First-principles data

formula, space group, case, theory, lattice constant a [Å], lattice constant b [Å], lattice constant c [Å], mean distance from the doped site to its nearest neighbour [Å], change in volume per atom [%]
GeSi13C2, Cm, "Ga(Si) (site 1 of 10), substituted fraction x = 1/26", DFT-r2SCAN, 12.88, 7.251, 6.397, 2.070, 0.238